Calculated properties

aqueous-phase Si–Si bond scission by water (aided by NH₃) in the Si(SiH₃)₂(OH)-SiH₃ cluster model of Si, 1 M etchant, +3 explicit H2O, direct reaction, no adduct formed / ωB97M-V/SMD//B3LYP-D4 (remark: this method missed its lab check) / ΔGRC relative to isolated reactants (T = 25 °C) 20.5 kJ/mol / ΔG(TS1) vs. separated reactants (Si-O forms, Si-Si breaks, H transfer, 25 °C) 65.8 kJ/mol / G(intermediate) − G(separated reactants) at 25 °C (bond broken, new group on the center) 42.2 kJ/mol / ΔG(separated reactants → TS2) at 25 °C (H transfer) 43.7 kJ/mol / relative free energy of the product complex (PC) at 25 °C, with the sum of the isolated reactants set to zero -73.7 kJ/mol
monoclinic HfO2 (P21/c), N on O's site next to Sr on Hf's site, charge +2, spin 1/2, on the O site with 3 Hf at a mean 2.08 Å, about C1 symmetry, nucleus: Hf with 7 O at 2.02 to 2.24 Å and 1 N at 2.56 Å, 2.56 Å from the atom with the most spin / HSE06 (remark: the isotropic part lacks core polarization) / ¹⁷⁷Hf Fermi contact hyperfine interaction 13.7 MHz / ¹⁷⁷Hf anisotropic hyperfine parameter b (A∥ = a + 2b) 0.92 MHz
Ti replacing Ga near the interface of an amorphous Al₂O₃ layer on amorphous InGa₃Zn₂O₈, 0.4 Å into the amorphous InGa3Zn2O8 from interface 1, at a site bonded to 4 O, Fermi level at the VBM of amorphous InGa3Zn2O8, against hcp Ti and α-Ga / HSE06 (remark: one site in one model; a hybrid's energy for a metal is a doubtful reference; not checked against measurements) / E^f (q = +1) -6.27 eV / E^f (q = 0) -2.62 eV
cubic ZnS (F-43m) doped with I on 1.56% of the S sites (4.0×10²⁰ cm⁻³), regularly spaced neutral dopants, constrained to the pristine r2SCAN cell, no SO coupling / r²SCAN (remark: not checked against measurements) / free-electron count per dopant 1
HfZrO₄ (HZO) (Pc, no. 7), complex formed by F replacing O and Y replacing Hf, polar orthorhombic phase, Hf and Zr in alternate (001) planes, charge -1, spin 1/2, on the O site with 1 Hf and 2 Zr at a mean 2.11 Å, about C1 symmetry, nucleus: Zr with 6 O at 2.11 to 2.39 Å and 1 F at 2.18 Å, with the most spin / r2SCAN on HSE06 geometries (remark: this charge is never the stable one) / Voronoi spin population of the atom 0.399 electrons
amorphous In-Ga-Zn oxide (In:Ga:Zn = 5:1:6), O atom (bonded to 2 In and 1 Zn; 3.71 Å from the defect) at interstitial H (charge +1; as a hydroxyl; nearest metals Zn at 2.4 Å, Zn at 2.4 Å, In at 2.6 Å, Ga at 2.7 Å and In at 2.9 Å) / r²SCAN (remark: not checked against measurements; a learned potential made the glass; without the cell's charged background, about 0.2 eV higher per unit of positive charge; with the core hole its sign may differ) / initial-state oxygen 1s core-electron binding energy minus its mean value in the film without defects 0.04 eV / O 1s binding energy shift in the initial-state approximation, relative to the same atom without the defect 0.10 eV
α-quartz SiO2 (P3221), Ga on Si's site next to Ge on Si's site, charge +1, spin 1, about C1 symmetry, nucleus: Ge with 4 O at 1.70 to 1.83 Å, part of the defect, 1.83 Å from the atom with the most spin / HSE06 (remark: the isotropic part lacks core polarization) / isotropic ⁷³Ge hyperfine constant 7.76 MHz / uniaxial part (A∥ − A_iso)/2 of the Ge-73 hyperfine tensor 0.20 MHz
β-gallium(III) oxide, complex formed by Si replacing Ga and Zn replacing Ga, charge +1, spin 1/2, on the Ga site with 4 O at a mean 1.84 Å and the Ga site with 4 O at a mean 1.84 Å, about C1 symmetry, nucleus: O with 2 Ga at 1.91 to 2.03 Å and 1 Zn at 2.02 Å, with the most spin / HSE06 / ¹⁷O HFC principal value Aii (lowest in magnitude) 43.2 MHz / intermediate-magnitude principal value of the ¹⁷O hyperfine tensor 43.7 MHz / largest-magnitude principal value of the ¹⁷O hyperfine tensor -295 MHz / core-polarization contribution to the ¹⁷O isotropic hyperfine coupling constant 97.1 MHz
gaseous RhClBr2, name: dibromochlororhodium / binary-encounter-Bethe (BEB) theory on G0W0 levels//ωB97X-D3(BJ) (remark: not checked against measurements; a ground state's spin is unsure) / electron collisional ionisation rate coefficient in a Maxwellian plasma with kT_e = 2 eV 5.6e-16 m³/s / electron collisional ionisation rate coefficient in a Maxwellian plasma with kT_e = 3 eV 4.6e-15 m³/s / electron collisional ionisation rate coefficient in a Maxwellian plasma with kT_e = 5 eV 2.8e-14 m³/s / electron collisional ionisation rate coefficient in a Maxwellian plasma with kT_e = 10 eV 1.4e-13 m³/s
gas-phase ion-pair formation e⁻ + NbCl4(NHtBu) → NbCl4⁻ + NHtBu⁺ (rearranged) + e⁻ / r2SCAN-D4//ωB97X-D3(BJ) (remark: not checked against measurements) / Eth (thermochemical, 0 K) 5.26 eV
surface reaction Al(CH₃)₂Cl(ads) → Al(CH₃)₂(ads) + Cl(ads) on Al/Ir-terminated IrAl(110) with 15.6 Ir adatoms per nm², in-plane cell area 1.02 nm² / harmonic transition-state theory on r2SCAN+rVV10//rev-vdW-DF2 (remark: the same calculation in rev-vdW-DF2 missed its lab check on clean surfaces' barriers; a bond is so stretched that an adsorbate may be little more than its pieces; an adsorbed state may be short-lived; it may split as it lands; the barrier may be far too high, as the path may not begin at the reactant's lowest pose; may be too fast, as any rise to the separated fragments isn't counted) / log10(kf/s⁻¹) at 200 °C 6.2 / log10(kf/s⁻¹) at 300 °C 7.4 / log10(kf/s⁻¹) at 400 °C 8.2
the reaction CH3CH2CH2CH* → CH3CH2CH2C* + H* on Mo/Si-terminated tetragonal MoSi2(110) / r2SCAN+rVV10//rev-vdW-DF2 (remark: not checked against measurements) / ΔrE for separately adsorbed species -0.52 eV
monoclinic ZrO2 (P21/c), C on O's site next to Ta on Zr's site, charge -1, on the O site with 4 Zr at 2.15 to 2.27 Å, atom: Ta with 1 C at 1.98 Å and 6 O at 2.01 to 2.27 Å, part of the defect / PBEsol ΔSCF on r2SCAN geometries (remark: such values missed their lab check, which had only other elements; the frozen core may make Ta's shifts 10 to 20% too large) / Ta 4f binding energy minus that of tantalum substituting for zirconium in charge state +1 -1.74 eV
the reaction 1/3 AlH3(N(CH3)3)(g) + 1/3 [CuI]3(g) → Cu(s) + 1/3 AlI3(g) + 1/3 N(CH3)3(g) + 1/2 H2(g) / RPBE//rev-vdW-DF2 (remark: this method missed its lab check, putting depositions too far uphill) / reaction energy without zero-point or thermal corrections -0.60 eV / reaction free energy at 200 °C with each gas at 1 bar -0.85 eV / reaction free energy at 300 °C with each gas at 1 bar -0.90 eV / reaction free energy at 400 °C with each gas at 1 bar -0.94 eV
cleavage of the Si–O bond by aqueous HF₂⁻ in the SiF₃-OSi(OH)₃ cluster model of SiO₂, 1 M etchant, 2 more waters treated explicitly, associative channel / ωB97M-V/SMD//B3LYP-D4 (remark: this method missed its lab check) / relative free energy of the product complex (PC) at 25 °C, with the sum of the isolated reactants set to zero -52.8 kJ/mol
Ta (tantalum) (P4₂/mnm, no. 136), Mnᵢ migration / r²SCAN (remark: this method missed its lab check) / highest saddle-point energy relative to the substitutional solute 3.45 eV
hafnium at the coincidence-lattice interface of copper (111) with the nitrogen-terminated (0001) face of WC-type TaN, Γ = 1/0.66 atoms/nm², 4:3 interface supercell, twisted by 30°, TaN lattice strained -0.6% and -0.6% / PBEsol (remark: the same calculation in r2SCAN missed its lab check; an idealized interface, with no sites tried inside the TaN; may depend strongly on the coverage; the two sides sheared, so it depends on the coverage; the fracture surfaces are metastable) / change in Griffith work of interfacial separation per solute atom (Rice-Wang, negative if embrittling), solute on the copper fracture surface 2.86 eV
clean InN(0001)-(2×2) with In adatoms, reaction HCl(g) → Cl* + H* (dissociative adsorption; Cl goes to the In adatom and H to the In rest atom) at an adatom and the nearest rest atom (bare In and bare In), A = 1.30 nm² per surface cell / HSE06-D3(BJ)//r2SCAN+rVV10 (remark: not checked against measurements; its electronic state is in doubt; the path was followed in a higher electronic state) / product energy referenced to the separated reactants -1.80 eV
HfO₂/SiO₂ doped with La on (001)-oriented Si, O atom (bonded to 1 Si at 1.59 Å and 1 La at 2.25 Å with an angle of 143°; 3.7 Å from the defect's centre; 0.6 Å into the amorphous SiO2 from the SiO2/HfO2 interface nearest the channel's upper face) at an O vacancy with added H (charge +1; at the SiO2/HfO2 interface nearest the channel's upper face) in a stack / PBEsol ΔSCF on HSE06 geometries (remark: atoms' shifts narrowly missed their lab check; one small model of the interface; includes a wider rearrangement of the stack; atoms move off their sites) / XPS binding-energy shift of O 1s from the same atom's defect-free value -1.95 eV / O 1s chemical shift due to initial-state effects, relative to the same atom in the defect-free system -1.69 eV / contribution of final-state screening to the oxygen 1s XPS shift compared with the same atom without the defect -0.26 eV
third transition state in the aqueous cleavage of the Si-O bond of Si(OSiH3)3-OH (a cluster model of SiO2) by water (helped by ethylenediamine), 3 further explicit waters, etchant at 1 mol/L, associative path; at this point: H transfer / B3LYP-D4/C-PCM / distance between the central Si and the leaving O 1.896 Å / magnitude of the imaginary vibrational frequency 329 cm-1
periclase (magnesium oxide), Hf replacing Mg, total spin moment of 0 μB in the +2 charge state and 1 μB in the +1 charge state / HISS (remark: such values missed their lab check) / vertical optical emission energy, conduction band to defect, charge +2 before capture 0.25 eV / vertical optical ionization energy, electron to the conduction band, initial charge state +1 2.98 eV / vertical emission energy for radiative hole capture at charge state +1 4.83 eV / E_abs for hole photoemission to the valence band from q = +2 (vertical) 7.56 eV
Si₂CN₄ (silicon carbodiimide nitride) (Aea2, no. 41), Cr replacing Si / DD-RSH-CAM (remark: a charge may not be stable; the carriers may be the host's own; this method missed its lab check) / highest stable charge state 2 e / minimum stable charge state -4 e
Cd-substituted GaP (F-43m, Ga-site dopant fraction 6.25%, dopant concentration 1.5×10²¹ cm⁻³), regularly spaced neutral dopants, constrained to the pristine r2SCAN cell, no SO coupling / HSE06 on r2SCAN geometries (remark: not checked against measurements) / ΔEV on doping (host-core aligned) 0.195 eV / unfolded weight at the valence band edge Ev 91 % / VBM weight on Cd 4.4 % / shift of the conduction band minimum on doping, referenced to the host atomic cores 0.109 eV / unfolded weight at the conduction band edge Ec 96 % / atom-projected weight of Cd at the conduction band edge EC 2.5 %
Pd₂Si (palladium silicide) (P6̄2m, no. 189), Li replacing Si, most stable of the symmetry-inequivalent sites, chemical-potential limits from the pure elements or the onset of spontaneous vacancies, other compounds neglected / optB86b-vdW on r2SCAN geometries (remark: not checked against measurements) / heat of solution of bulk lithium at the Pd-rich limit -1.26 eV / heat of solution of bulk lithium at the Si-rich limit 0.77 eV
amorphous InGaO_x (In/Ga = 2/1), Ga atom (bonded to 4 O; 3.52 Å from the defect) at an O vacancy holding one H (charge +1; as H on metal; the missing O was bonded to 1 In and 2 Ga; nearest metals Ga at 1.9 Å, Ga at 2.5 Å, In at 2.6 Å, In at 2.9 Å and Ga at 3.6 Å) / r²SCAN (remark: such values missed their lab check; a learned potential made the glass) / C_Q (e²qQ/h) of ⁷¹Ga 16.1 MHz / asymmetry ηQ of the quadrupole coupling tensor 0.57
cleavage of the Ge–Si bond by aqueous NH₂O⁻ in the GeH(SiH₃)(OH)-SiH₃ cluster model of SiGe, 1 M etchant, +3 explicit H2O, direct reaction, no adduct formed / B3LYP-D4/C-PCM (remark: this method missed its lab check; ωB97M-V's barriers for Ge and SiGe are far above those from measured etch rates) / Gibbs energy change at 25 °C on going from the structure at the foot of the ωB97M-V barrier to the one at its top 90.0 kJ/mol
LaF₃(0001) facet, ligand transfer F* + SiCl3(CH3) → Cl* + SiFCl2(CH3), which hands Cl to a top La atom (originally bonded to 9 F), surface area of 1.33 nm² per cell / rev-vdW-DF2//r2SCAN+rVV10 (remark: not checked against measurements; other bonds change too) / adsorption energy before reaction (negative if bound) -0.38 eV / ΔEr from isolated reactants to desorbed products -0.52 eV / reaction energy with products still adsorbed, relative to the separated reactants -1.07 eV / desorption energy of the product molecule 0.55 eV
model 3 of the hollow-site C adatom (Si3≡C•) near the polar-face SiO₂/4H-SiC interface, 0.5 Å into the amorphous SiO2 from interface 1, the Si face, (0001), of 4H-SiC against SiO2, total charge 0, reaction: C• + H2 → C-H + H / RPBE (remark: one path at one site in one model; no saddle lies above both ends; the same calculation in HSE06 missed its lab check) / transition-state energy, ETS, with the bare neutral dangling bond and H₂ in the gas phase as the energy zero 0.74 eV
bilayer of GaSe-type GaInS2 (S-Ga-In-S from the bottom) on GaSe in AbbA CaaC stacking, stacking notation starts at the bottom, capitals mark anions, common in-plane lattice imposed on the layers / rev-vdW-DF2 with spin-orbit coupling (remark: not checked against measurements) / calculated E_gap 1.21 eV
reaction SiHCl3* → SiCl3* + H* on Si-terminated C54-TiSi2(111) precovered with 3.9 (Cp) per nm², in-plane cell area 1.82 nm² / r2SCAN+rVV10//rev-vdW-DF2 (remark: the same calculation in rev-vdW-DF2 missed its lab check on clean surfaces' barriers; the layer has a lower arrangement that the search missed; DFT didn't follow the whole path; the saddle is mainly another motion than the bond's breaking; the clean surface's cell may differ in width; the clean surface's value is doubtful; it binds differently on the clean surface) / difference in gas-referenced transition-state energy between the covered and clean surfaces (covered − clean) 1.89 eV
2H-aluminum nitride, complex formed by Li replacing Al and Mg replacing Al, charge -1, spin 1, about Cs symmetry, nucleus: Al with 4 N at 1.87 to 1.91 Å, 5.0 Å from the atom with the most spin / DD-PBE0 on HSE06 geometries (remark: the isotropic part lacks core polarization) / isotropic ²⁷Al HFCC -11.8 MHz / ²⁷Al anisotropic hyperfine constant b (A∥ = a + 2b) 0.62 MHz
surface step CH₃CH₂OH* + Cl* → CH₃CH₂O* + HCl* on an Mo(110) slab carrying 8.0 preadsorbed Cl atoms per nm², in-plane cell area 1.12 nm² / harmonic transition-state theory on rev-vdW-DF2 (remark: this method missed its lab check on clean surfaces' barriers; the layer rearranges into a higher form than its reference, and a lower one may exist; the barrier may be too high, as the path starts above the reactants' lowest state; may be too fast, as any rise to the separated fragments isn't counted) / log₁₀(k1/s⁻¹), forward step, per site with θ = 1 for each adsorbed reactant, T = 200 °C -0.5 / log₁₀(k1/s⁻¹), forward step, per site with θ = 1 for each adsorbed reactant, T = 300 °C 1.9 / log₁₀(k1/s⁻¹), forward step, per site with θ = 1 for each adsorbed reactant, T = 400 °C 3.6